[AM05] Au3Co2NiO6 (C2/m) (remark: not the ground state; doubtful: it includes the strain energy of another functional's geometry): alloy formation enthalpy from the R-3m parent compounds AuCoO2 and AuNiO2 = 4.132 meV per atom
[SevenNet-l3i5 (machine-learned potential)] Au3CoNi2O6 (C2/m) (remark: not the ground state; doubtful: the cell and its end members may not have kept one structure): alloy formation enthalpy from the R-3m parent compounds AuCoO2 and AuNiO2 = -18.41 meV per atom